Calculated properties

Q: What does BEEF-vdW on rescaled rev-vdW-DF2 geometries give for atomic P on the Si-terminated NbSi2(10-12) surface (1.0 P atoms/nm², most stable site) (remark: the same calculation in rev-vdW-DF2 missed its lab check on pure metals)?
A: The phosphorus adsorption energy ΔE$_{ads}$ referenced to PH$_3$(g) − 3/2 H$_2$(g) (negative values are exothermic) is -1.38 eV.